gaseous SiHF2Cl, name: chlorodifluorosilane by binary-encounter-Bethe (BEB) theory on G0W0 levels//ωB97X-D3(BJ) (remark: not checked against measurements) => Maxwellian EII rate coefficient at kT_e = 2 eV 5.1e-17 m³/s, Maxwellian EII rate coefficient at kT_e = 3 eV 6.7e-16 m³/s, Maxwellian EII rate coefficient at kT_e = 5 eV 6.2e-15 m³/s, Maxwellian EII rate coefficient at kT_e = 10 eV 4.2e-14 m³/s
interstitial O at the coincidence interface of Si-terminated NiSi2(111) with O-terminated α-quartz SiO2(0001), one solute atom per 0.88 nm², matched at 7:4 surface cells, rotated by 19.1°, SiO2 strained by 2.4% and 2.4% by DFT-r2SCAN (remark: not checked against measurements; an idealized interface, with no sites tried inside the SiO2; the partner has distorted; may depend strongly on the coverage; the conductor would break within itself first; the bare oxygen-rich face may have a lower form) => surface segregation energy of an interstitial solute from bulk NiSi<sub>2</sub> onto the NiSi<sub>2</sub> fracture surface (< 0 when bound) -2.69 eV
gallium phosphide, (H<sub>i</sub>–O<sub>P</sub>) defect complex, charge +2, Cs symmetry, local vibrational mode: the highest of 4, mainly a stretch of O-H by DFT-r2SCAN => KE(defect H)/KE(mode) 0.94, KE(defect O)/KE(mode) 0.06, angular deviation from ⟨110⟩ of the motion of the hydrogen atom in the defect 11 °
NbCl<sub>5</sub> adsorbed on the Si-terminated NbSi<sub>2</sub>(10-12) surface pre-covered by 9.8 H nm⁻², lateral cell area: 1.53 nm² by rev-vdW-DF2 (remark: the surface itself rearranges; the layer rearranges into a higher form than its reference, and a lower one may exist) => shortest adsorbate-to-substrate Nb–Si bond distance 2.50 Å, shortest Nb-Nb bond length at the adsorbate/surface interface 3.38 Å, shortest adsorbate-to-substrate Cl–Nb bond distance 2.52 Å, shortest adsorbate-to-substrate Cl–Si bond distance 2.23 Å, maximum Nb-Cl bond length within the adsorbate 2.62 Å
the aqueous conversion of [Cd(C2H7NO)(OH)(H2O)4]⁺ (octahedral, singlet, ligand bound by 1 amine N, protonated at alcohol O) to [Cd(C2H7NO)(OH)(H2O)2]⁺ (trigonal bipyramidal, singlet, ligand bound by 1 alcohol OH and 1 amine N, protonated at coordinated alcohol O), balanced by liquid water; ligand, in any protonation state: ethanolamine by ωB97M-V/SMD//B3LYP-D4 with 12 explicit outer waters and a learned potential's vibrations (remark: not checked against measurements; unsure by about 10 kJ/mol) => standard ΔG at 25 °C 13.0 kJ mol⁻¹
wurtzite beryllium oxide (P6<sub>3</sub>mc), Cr<sub>i</sub> center by DD-RSH-CAM (remark: a lower state may be missing; this method missed its lab check on levels) => E<sub>ZPL</sub> (electron capture, initial charge +3) 6.52 eV, lattice reorganization energy λ (e⁻ capture, initial q = +3) 1.67 eV, average phonon energy for electron capture in charge state +3 104 meV, configuration-coordinate crossing-point barrier for electron capture by the +3 charge state 3.54 eV, free-to-bound emission peak (radiative electron capture, initial q = +3) 4.86 eV, FWHM at 300 K of the luminescence from electron capture by a centre of charge +3 1.00 eV
Si<sub>0.5</sub>Ge<sub>0.5</sub>(100), with OH on each dimer's Si and H on its Ge, on alternate sides of the row, band of the bend of OH bonded to Si (mixed with the Si-O stretch of OH bonded to Si; motion of the slab's own bonds; 2 modes per cell) at the reacting site after the step O-H* + SiMe3(NMe2) → O-SiMe3* + HNMe2, A<sub>cell</sub> = 1.2 nm² by DFT-PBEsol (remark: not checked against measurements; one random arrangement of the alloy; the product may have lower forms; rough, from few k-points) => IR band intensity per simulation cell (sum over both field directions parallel to the surface) 120 km/mol
interstitial H near the orthorhombic HfO<sub>2</sub>(100)/amorphous Al<sub>2</sub>O<sub>3</sub> interface, amorphous Al<sub>2</sub>O<sub>3</sub> layer, 3.5 Å away from interface 1, bonded to 1 oxygen when the charge is +1 and to 2 aluminum when it is -1 by DFT-HSE06 (remark: one site in one model; a metastable level; its depth differs with its charge; this method missed its lab check) => trap energy above the o-HfO<sub>2</sub> valence band maximum, +1/0 transition 5.77 eV, ε(+1/0) below the CBM of orthorhombic HfO<sub>2</sub> 0.27 eV, ε(+1/0) − E<sub>VBM</sub>, a-Al<sub>2</sub>O<sub>3</sub> 5.33 eV, E<sub>CBM</sub>(a-Al<sub>2</sub>O<sub>3</sub>) − ε(+1/0) 0.11 eV